First-principles data

At the r²SCAN level, CaLaO(BO3) (Pnma) shows a gap slope with pressure of 29.2 meV/GPa, a calculated gap slope with log volume of -2.94 eV, a calculated least direct gap slope with log volume of -2.94 eV and a hydrostatic bulk modulus of 101 GPa.
At the r²SCAN level, ScPO4 (Cmcm) shows a gap slope with pressure of 16.1 meV/GPa, a calculated gap slope with log volume of -1.54 eV, a calculated least direct gap slope with log volume of -0.59 eV and a hydrostatic bulk modulus of 95.6 GPa.